We ran HSE06 on ordered Mg₀.₂₅Cd₀.₇₅S (Pmn2₁, no. 31) and found that its calculated energy band gap is 2.7 eV. We ran DD-r2SCANH with spin-orbit coupling on PbZrO₄ (P2/c, no. 13) and found that its calculated energy band gap is 3.8 eV. We ran HSE06 on Mg2TeSe (I-42d) and found that its calculated energy band gap is 3.3 eV. We ran HSE06 on Hg₂CdSe₃ (Cc, no. 9) and found that its calculated energy band gap is 0.4 eV. When Y₃Zn₂Al (P-3m1, no. 164) is calculated with r2SCAN+rVV10, the calculated energy band gap is 0.0 eV. When Al2VO5 (Cmcm) is calculated with HSE06, the calculated energy band gap is 2.2 eV. We ran HSE06 on Sr₂PoO (R-3m, no. 166) and found that its calculated energy band gap is 1.1 eV. When CsCl₂F (P4/mmm, no. 123) is calculated with HSE06, the calculated energy band gap is 4.1 eV. When Y3ZrO6 (R-3) is calculated with G0W0 with spin-orbit coupling, the calculated energy band gap is 0.9 eV. When ZnS2O6F2 (P-3) is calculated with HSE06, the calculated energy band gap is 7.3 eV. We ran HSE06 on SrCrF4 (I4/mcm) and found that its calculated energy band gap is 4.3 eV. When NaPH2 (C2/c) (start: r²SCAN) is calculated with GW (G0W0@r2SCAN), the calculated energy band gap is 4.2 eV. When Mo₁₂N₈F (Cm, no. 8) (spin polarization neglected) is calculated with r2SCAN, the calculated energy band gap is 0.0 eV. When Ag₂GeSe₂S (Cmc2₁, no. 36) is calculated with an optimally tuned hybrid with spin-orbit coupling, the calculated energy band gap is 1.3 eV. We ran HSE06 on LiNO3 (R-3c) and found that its calculated energy band gap is 5.2 eV. When RuO4 (C2/c) is calculated with r2SCAN+rVV10, the calculated energy band gap is 2.6 eV. When MgCd2Zn2S5 (I-4m2) is calculated with HSE06, the calculated energy band gap is 2.8 eV. When Mn₁₆O₃TeF₂₄ (I222, no. 23) is calculated with r2SCAN+U, the calculated energy band gap is 2.7 eV. When ordered Hf₀.₂₅Zr₀.₇₅ (P6₃/mmc, no. 194) is calculated with r2SCAN+rVV10, the calculated energy band gap is 0.0 eV. When Ga₆Ge₅ (R-3c, no. 167) is calculated with HSE06, the calculated energy band gap is 0.1 eV. When Pb₄(CO₃)Br₆·H₂O (P2₁/m, no. 11) is calculated with r2SCAN+rVV10, the calculated energy band gap is 3.4 eV. When orthorhombic Sr₂Ge (Pnma, no. 62) is calculated with HSE06, the calculated energy band gap is 0.8 eV. When CdBe₄Te₅ (I-4, no. 82) is calculated with DD-r2SCANH with spin-orbit coupling, the calculated energy band gap is 2.9 eV. We ran G0W0 with spin-orbit coupling on AgZn₃InS₅ (P1, no. 1) and found that its calculated energy band gap is 2.6 eV. When rocksalt-derived Mg₂NbN₃ (C2/m, no. 12) is calculated with G0W0 with spin-orbit coupling, the calculated energy band gap is 1.8 eV. We ran DD-RSH-CAM with spin-orbit coupling on La₂MgO₂Se₂ (Ibam, no. 72) and found that its calculated energy band gap is 4.4 eV. When ordered CdTe₀.₂₅S₀.₇₅ (P-43m, no. 215) is calculated with HSE06, the calculated energy band gap is 1.6 eV. We ran r2SCAN on CsCl-type PrMg (remark: 4f levels left out) and found that its calculated energy band gap is 0.0 eV. We ran HSE06+D3 on Ga₃₅BSe₃₆ (P3m1, no. 156) and found that its calculated energy band gap is 1.7 eV. We ran HSE06 on Ag16Zn8FeSn7Te8S24 (Cm) and found that its calculated energy band gap is 0.0 eV. When SrGeO₂(OH)₂ (Cc, no. 9) is calculated with HSE06, the calculated energy band gap is 5.8 eV. When dolomite-type BaTi(BO₃)₂ is calculated with DD-r2SCANH with spin-orbit coupling, the calculated energy band gap is 5.4 eV.